crystal; functional; remark; length of the breaking C-Si bond in the transition state [Å]; imaginary frequency of the transition state (magnitude, rigid slab) [cm⁻¹]; q_Bader(ads) at the TS [e]; ZPE difference between transition state and initial state [eV]
the reaction cyclo[C(CH2CH3)(SiCl2)CHCHCHCH]* → (EtCp)* + SiCl2* on Ni/Si-terminated NiSi(111); rev-vdW-DF2; "a lower path, on which other bonds change too, may exist; a much lower path may exist"; 2.35; 65; -0.53; -0.03
SiCH₃(ads) → CH₃(ads) + Si(ads) on Ni-terminated δ-Ni₂Si(100) (axes b < a < c); rev-vdW-DF2; the surface itself rearranges; 2.45; 147; 0.14; -0.05
the reaction cyclo[C(CH2CH3)(SiI)CHCHCHCH]* → (EtCp)* + SiI* on Si-terminated NiSi2(111); rev-vdW-DF2; -; 2.59; 51; -0.45; -0.03
SiBr₂CH₃* → CH₃* + SiBr₂* on Si-terminated C54-TiSi₂(111); rev-vdW-DF2; -; 2.28; 217; -0.62; -0.04
SiCl₂CH₃* → CH₃* + SiCl₂* on Co/Si-terminated CoSi(100); rev-vdW-DF2; -; 2.52; 152; -0.18; -0.03